DFT results

Calculations on orthorhombic NaBaAg(150) (Cmcm) with DFT-r2SCAN yield a surface energy of 0.36 J/m².

Calculations on the (100) surface of Li2HgTe2 (Fdd2) with r2SCAN+rVV10 yield a surface energy of 0.27 J/m².

With DFT-r2SCAN, we obtain for A15 Mo<sub>3</sub>Ir(310) a surface energy of 3.03 J/m².

With DFT-r2SCAN, we obtain for the (001) surface of monoclinic MgMo<sub>2</sub>O<sub>7</sub> (magnesium dimolybdate) (P2<sub>1</sub>) a surface energy of 0.32 J/m².

With DFT-r2SCAN, we obtain for monoclinic Ga<sub>7</sub>BN<sub>8</sub>(001) (Cm) a surface energy of 1.56 J/m².

With r2SCAN+U+rVV10, we obtain for the (311) surface of Cu(CO)(N2)(BF4) (Cm) a surface energy of 0.10 J/m².

With DFT-r2SCAN, we obtain for tetragonal YRhC(101) (P4<sub>2</sub>/mmc) a surface energy of 1.68 J/m².

With r2SCAN+rVV10, we obtain for the (010) surface of monoclinic NbO<sub>2</sub> (niobium dioxide) (P2<sub>1</sub>/c) a surface energy of 1.40 J/m².

Calculations on trigonal ordered Zr<sub>0.75</sub>Ti<sub>0.25</sub>Ta<sub>4</sub>N<sub>6</sub>(2-1-11) (P312) with DFT-r2SCAN yield a surface energy of 2.52 J/m².

With DFT-r2SCAN, we obtain for hexagonal Co<sub>3</sub>Be<sub>4</sub>B<sub>2</sub>(11-20) (P-62m) (no spin) a surface energy of 2.42 J/m².

Calculations on tetragonal ordered PtSe<sub>0.25</sub>S<sub>0.75</sub>(114) (P-4m2) with DFT-r2SCAN yield a surface energy of 1.04 J/m².

Calculations on the (530) surface of Sc4ZrAu5 (C2/m) with DFT-r2SCAN yield a surface energy of 1.36 J/m².